Calculated properties

| compound | case | method | remark | quadrupole coupling C_Q of ¹¹⁵In [MHz] | field-gradient asymmetry η |
|---|---|---|---|---|---|
| InGaZnO4 in a low-density amorphous state at 4.75 g/cm³ | In atom (bonded to 6 O and 1 H; to 6 O without the defect; 2.27 Å from the defect) at interstitial H (charge -1; as H on metal; nearest metals In at 1.9 Å, Zn at 1.9 Å, In at 2.3 Å, Ga at 3.1 Å and In at 3.3 Å) | DFT-r2SCAN | such values missed their lab check, which had only other elements; a learned potential made the glass; usually not the lowest form at this charge; includes a lasting rearrangement of the glass | -263 | 0.36 |